crystal & symmetry & method & result \\
\hline
Ag3NiF7 & C2/m & r2SCAN+U & largest sphere-integrated spin magnetic moment 1.68 μB \\
Ra2La2Mn4O11 & Cmmm & r2SCAN+U & V$_{zz}$ at the Ra nucleus 15.9 ×10²¹ V/m²; EFG asymmetry (Ra) 0.99; V$_{zz}$ at the La nucleus 4.99 ×10²¹ V/m²; EFG asymmetry (La) 0.42; La quadrupolar coupling constant C$_{Q}$ (absolute value) 24.9 MHz; frequency of the uppermost La NQR line 5.24 MHz \\
CrRh4CuAl2 & P4/mmm & DFT-r2SCAN & mean Cr Bader volume 9.5 Å3; mean Rh Bader volume 18.6 Å3; mean Cu Bader volume 10.5 Å3; mean Al Bader volume 5.5 Å3 \\
Tl2AgYCl6 & P21/c & r2SCAN+rVV10 & occupation n_3p per Cl atom 5.5; occupied Cl 3p band center relative to the valence band maximum -2.32 eV \\
Na2TbInCl6 & R3 & r2SCAN+rVV10 & CBM effective mass 3.50 mₑ \\
orthorhombic Ir$_{5}$In$_{6}$ & Immm & DFT-r2SCAN & ε$_{2}$^inter(3 eV) 11; ε$_{2}$^inter(5 eV) 7.8 \\
orthorhombic La$_{2}$Ga$_{4}$O$_{9}$ & Pbam & DFT-r2SCAN & occupation n_4p per Ga atom 0.8; occupied Ga 4p band center relative to the valence band maximum -3.11 eV; occupation n_2p per O atom 4.9; occupied O 2p band center relative to the valence band maximum -1.92 eV \\
cubic Ba$_{6}$CmO$_{8}$ & Fm$\bar{3}$m & DFT-r2SCAN & total magnetic moment 6 μB per formula unit; magnetization 0.22 T \\